{"compound": "rhombohedral Li3S3Y(11-23) surface", "space_group": "R-3", "method": "r2SCAN", "E_surf [J/m2]": 0.49}